Simulation summary

orthorhombic W3GeO8 in Pmmm | PET-MAD-S 1.6 (machine-learned potential) (remark: without LO-TO splitting) | highest phonon wavenumber at q = 0 (without LO–TO splitting) 817 cm-1
I-gold monobromide in I41/amd, (110) plane strained biaxially by +2% | HSE06@PBE | calculated band gap Eg 2.38 eV
cubic Ca2MgOsO6 in Fm-3m | DFT (PBEsol) | magnetic moment per atom 0.14 μ_B/atom
rhombohedral cobalt(II) carbonate (CoCO3) in R-3c, [0001] axis strained by +3%, remaining dimensions unchanged | hybrid DFT (HSE06) | magnetic moment per atom 0.00 μ_B/atom
Ga7P4Sb3 in Cm, Cm order with 33% unlike pairs | SCAN (remark: doubtful: it includes the strain energy of another functional's geometry) | E_form -0.27 eV atom⁻¹
HfZr2GeSe8 in Pmm2 | DFT (PBE) | atomic volume 29.6 A^3/atom
trigonal AuCuBr2 in P3m1 | PBEsol0 | calculated Eg^dir 1.385 eV
rhombohedral Al2NP in R3m, (0001) plane strained biaxially by +0.75% | DFT (PBE) (remark: without LO-TO splitting) | highest phonon wavenumber at q = 0 (without LO–TO splitting) 630 cm-1
monoclinic CrMoN3F3 in Cm | PET-OMat-S (machine-learned potential) | atomic volume 15.2 A^3/atom
hexagonal YFe2 in P63/mmc, (0001) plane strained biaxially by +1.5% | DFT (PBEsol) | out-of-plane strain ε⊥ for the (0001) orientation -1.195 %
NaCl-type tin monophosphide | PBE+D3(BJ) | E_form -0.07 eV atom⁻¹
hexagonal Ti4SiN3 in P63/mmc | DFT (PBEsol) | calculated density 5.074 g cm⁻³ | mean NN distance 2.150 angstrom | a-axis length 2.970 angstrom | c-axis lattice parameter 22.42 angstrom | avg. NN distance at the Si site (12 neighbors) 2.810 angstrom